Simulation summary

Formula & Space group & Case & Method & Remark & Result \\
\hline
rhombohedral Pd$_8$AuSn$_6$ & R$\bar{3}$ & Pt$_{\mathrm{Pd}}$ center (12-fold site), 1 in 16 & GGA-PBEsol & - & electronic density of states near the Fermi level (within about 0.4 eV) 0.394 states/eV per atom \\
Hf4SnGe & P4/mcc & neutral Hf vacancy, 24-atom cell, from the pure elements & r2SCAN+SOC & doubtful: it includes the strain energy of another functional's geometry & E$_{form}$ 3.81 eV \\
cubic Sr$_3$InO & Pm$\bar{3}$m & - & vdW-DF3-opt2 & - & V/N 27.5 Å³ per atom \\
triclinic KHSe$_3$ & P$\bar{1}$ & (100) surface, 6.3 Å film & HISS & - & electron affinity 3.04 eV \\
tetragonal SrPtAl$_2$Si & I4mm & neutral Pt$_{\mathrm{Al}}$ center, 25-atom cell, from the pure elements & r²SCAN & - & E$_{form}$ -0.17 eV \\
tetragonal Au$_3$CuIn$_2$ & P4mm & Ga$_{\mathrm{In}}$ center (next to 6 Au and 4 Cu), 1 in 8 & r2SCAN+SOC & doubtful: it includes the strain energy of another functional's geometry & substitution energy E$_{sub}$ 0.07 eV \\
fluorite-type PtAl$_2$ & - & Cd$_{\mathrm{Al}}$ center, 1 in 16 & r²SCAN & - & electronic density of states near the Fermi level (within about 0.4 eV) 0.368 states/eV per atom \\
cubic Cu$_3$PS$_4$ & P$\bar{4}$3m & - & GGA-PBEsol & - & electronic density of states near the Fermi level (within about 0.4 eV) 0.237 states/eV per atom \\